Simulation summary

Task: estimate the HSE06 result for In4AlPSb4 (Imm2).
Answer: a 4.456 Å, b lattice parameter 22.53 Å, c-axis lattice parameter 6.303 Å, density 5.270 g/cm3, average nearest-neighbor distance 2.675 Å and minimum nearest-neighbour distance 2.534 Å

Task: estimate the LDA result for Al3Ir (P42/mnm).
Answer: DOS within ~0.4 eV of E_F 0.161 states/eV per atom

Task: estimate the r²SCAN-L result for C5Ta2W3 (P-6m2).
Answer: E_f -0.2 eV per atom

Task: estimate the r²SCAN result for Pb2Ru (P4/mmm).
Answer: a 4.743 Å, c-axis lattice parameter 3.225 Å, density 11.80 g/cm3, average nearest-neighbor distance 2.868 Å and mean separation ⟨d⟩ between lead and its 10 closest neighbors 3.133 Å

Task: estimate the HSE03 result for InLaPdPt (P-6m2).
Answer: calculated band gap 0.0 eV

Task: estimate the HSE06 result for the Sn_Ga defect in Co2GaZr5 (I4/mcm) (1 of 4 replaced).
Answer: DOS within ~0.4 eV of E_F 0.650 states/eV per atom

Q: What does r²SCAN give for a (001) film of Ru6Ti5W (~13 Å thick ({110} of the parent cubic lattice), outermost Ru replaced by Al)?
A: The DOS within ~0.2 eV of E_F is 0.473 states/eV per atom.

Task: estimate the MACE-MPA-0 (machine-learned potential) result for a neutral V vacancy (site 2 of 4) in V6WMo (Amm2) (32-atom cell, from the pure elements).
Answer: ΔE_f 3.1 eV

Q: What does rMS-RPBEl give for a Pt7Sn3(110) slab (C2/m) (7.6 Å thick layer)?
A: The E_vac − E_F is 4.8 eV.

In the lab, O2Sn (P42/mnm) shows an ionisation energy of 7.9 eV (valence band maximum relative to vacuum).
Q: What does PBEsol give for the (101) surface plane of cassiterite (O2Sn) (5.3 Å thick layer)?
A: The ionization potential (IP) is 7.4 eV.

Task: estimate the r²SCAN result for a CoGa4Ru2Sc(11-20) slab (R-3m) (8.5 Å thick layer).
Answer: DOS within ~0.2 eV of E_F 0.662 states/eV per atom

Q: What does BEEF-vdW give for a Mn2S4Ti(010) slab (C2/m) (8.2 Å thick layer) (remark: doubtful: it includes the strain energy of another functional's geometry)?
A: The surface formation energy is 0.5 J m⁻².